{"formula": "Ti2CoCuAl4", "sg": "#166", "xc": "DFT (PBEsol)", "atomic volume [Å^3/atom]": 13.9}
{"formula": "ZrGeO4", "sg": "#125", "case": "(001) plane strained biaxially by -1%", "xc": "PET-OMAD-S (machine-learned potential)", "ΔE vs. the undeformed cell [meV/atom]": 2.729, "mean biaxial stress (tension positive) [GPa]": -4.330}
{"formula": "CsRb2AsO4", "sg": "#121", "xc": "HSE06 hybrid DFT", "calculated min. direct gap [eV]": 4.953}
{"formula": "TiTa", "sg": "#59", "xc": "DFT (PBEsol)", "incompressibility [GPa]": 155}
{"formula": "ordered In0.25Al0.75P0.25Sb0.75", "sg": "#25", "xc": "DFT (PBEsol)", "m_e* [m_e]": 0.10}
{"formula": "FeCo4Pt", "sg": "#191", "case": "[0001]–[11-20] shear strain: +3%", "xc": "optB88-vdW", "net magnetic moment μ [Bohr magnetons per atom]": 1.62}
{"formula": "Cd6SSeTe4", "sg": "P-3m1", "xc": "r2SCAN meta-GGA", "atomic volume [Å^3/atom]": 26.0}
{"formula": "NiPtBi3", "sg": "#11", "case": "-1.5% [001] uniaxial strain", "xc": "HSE06 hybrid DFT", "electronic density of states near the Fermi level (within about 0.2 eV) [states/eV per atom]": 0.428, "ΔE vs. the undeformed cell [meV/atom]": 0.104, "uniaxial stress (tension positive) [GPa]": -0.402}
{"formula": "BaIn2", "sg": "#74", "xc": "HSE06 hybrid DFT", "E_f [eV per atom]": -0.59}
{"formula": "CO2", "sg": "#136", "case": "initialized in the P41212 phase", "xc": "HSE06 hybrid DFT", "calculated energy band gap [eV]": 8.43}
{"formula": "YCuSnS3", "sg": "P21/m", "case": "+3% biaxial strain in the (001) plane", "xc": "HSE06 hybrid DFT", "calculated energy band gap [eV]": 2.11}
{"formula": "Ir7In", "sg": "#225", "xc": "N12-SX", "calculated energy band gap [eV]": 0.00}